At the r2SCAN+rVV10//rev-vdW-DF2 level, SiH2CH3* ⟶ SiHCH3* + H* on the Si-terminated ZrSi2(021) surface (c < a < b) (remark: the same calculation in rev-vdW-DF2 missed its lab check) shows an ETS − EIS, with the adsorbed reactant as initial state of 0.48 eV.

According to RPBE//rev-vdW-DF2, the reaction AlH(N(CH3)3)* → Al(N(CH3)3)* + H* on Al/Ru-terminated RuAl(110) has an ETS − EIS, with the adsorbed reactant as initial state of 0.04 eV.

At the r2SCAN+rVV10//rev-vdW-DF2 level, the dissociation of adsorbed CH3CH2CH2CH into adsorbed CH3CH2CH2C and H on the Co/Si-terminated CoSi2(110) surface (remark: the same calculation in rev-vdW-DF2 missed its lab check) shows an ETS − EIS, with the adsorbed reactant as initial state of 1.43 eV.

At the rev-vdW-DF2 level, the reaction Ru(CO)4* → Ru(CO)3* + CO* on Ru/Si-terminated CsCl-type RuSi(110) precovered with 10.3 H per nm² (0.97 nm² surface supercell) (remark: this method missed its lab check on clean surfaces' barriers; the layer rearranges into a higher form than its reference, and a lower one may exist; it may split as it lands; only an estimate, as no saddle converged) shows an ETS − EIS, with the adsorbed reactant as initial state of 0.20 eV.

At the rev-vdW-DF2 level, the reaction Ru(acac)2(CO)2* → Ru(acac)(CO)2* + acac* on Ru(0001) precovered with 13.2 Al per nm² (1.59 nm² cell, acac: acetylacetonate) (remark: this method missed its lab check on clean surfaces' barriers; the surface itself rearranges; the search may have missed a lower arrangement of the layer) shows an ETS − EIS, with the adsorbed reactant as initial state of 0.92 eV and a transition-state energy referenced to the vapour-phase reactant of -2.52 eV.

According to rev-vdW-DF2, the reaction AlH(CH3)2* → AlH(CH3)* + CH3* on Al-terminated θ-CuAl2(001) precovered with 2.2 dmap per nm² (1.83 nm² cell, dmap: 1-dimethylamino-2-propoxide) (remark: this method missed its lab check on clean surfaces' barriers; the layer rearranges into a higher form than its reference, and a lower one may exist; the surface itself rearranges) has an ETS − EIS, with the adsorbed reactant as initial state of 0.83 eV.

At the rev-vdW-DF2 level, the decomposition of surface-bound Mo(CH2CHCH2)4 to surface-bound Mo(CH2CHCH2)3(CH2CHCH) and H on Mo(110) with 2.9 coadsorbed CH2CHCH2 per nm² (1.75 nm² surface supercell) (remark: this method missed its lab check on clean surfaces' barriers; the layer rearranges into a higher form than its reference, and a lower one may exist; the search may have missed a lower arrangement of the layer; a lower path may have been missed) shows an ETS − EIS, with the adsorbed reactant as initial state of 0.67 eV.

According to rev-vdW-DF2, the reaction SiH3CH3* → CH3* + SiH3* on Si-terminated IrSi(011) (axes b < a < c) precovered with 5.1 F per nm² (1.57 nm² surface supercell) (remark: this method missed its lab check on clean surfaces' barriers; it may split as it lands; the barrier may be too high, as the path starts above the reactants' lowest state; the surface itself rearranges; the layer rearranges into a higher form than its reference, and a lower one may exist) has an ETS − EIS, with the adsorbed reactant as initial state of 3.04 eV.

At the rev-vdW-DF2 level, the reaction Zr(CH3O)(MeCp)2(CH3)* → Zr(cyclo[C(CH3)CHCCHCH])(CH3O)(MeCp)(CH3)* + H* on Al-terminated D023-ZrAl3(110) (remark: this method missed its lab check) shows an ETS − EIS, with the adsorbed reactant as initial state of 0.90 eV and a transition-state energy referenced to the vapour-phase reactant of -0.40 eV.

At the RPBE//rev-vdW-DF2 level, Ni(cyclo[CCHCHCHCH])(CH2CHCH2)* → Ni(CH2CHCH2)* + cyclo[CCHCHCHCH]* on Al-terminated NiAl(100) (remark: an adsorbate's ring lies on the surface, and has nearly left its metal; the saddle has no imaginary mode on a rigid slab; close to its periodic image, so may depend on the cell's size) shows an ETS − EIS, with the adsorbed reactant as initial state of 0.51 eV.

According to optB88-vdW//rev-vdW-DF2, the elementary step SiHCl3* → SiHCl2* + Cl* on NbSi2(10-12) (Si termination) with N(CH3)2 pre-adsorbed at 3.9 per nm² (1.53 nm² surface supercell) (remark: the same calculation in rev-vdW-DF2 missed its lab check on clean surfaces' barriers; the barrier may be too low, as DFT didn't follow the whole path) has an ETS − EIS, with the adsorbed reactant as initial state of 1.33 eV and a transition-state energy referenced to the vapour-phase reactant of 0.78 eV.

According to optB88-vdW//rev-vdW-DF2, the reaction AlH2(iPr-amd)* → AlH(iPr-amd)* + H* on Al-terminated Ni2Al3(10-11) (iPr-amd: N,N'-diisopropylacetamidinate) (remark: the same calculation in rev-vdW-DF2 missed its lab check) has an ETS − EIS, with the adsorbed reactant as initial state of 0.52 eV and a transition-state energy referenced to the vapour-phase reactant of -1.75 eV.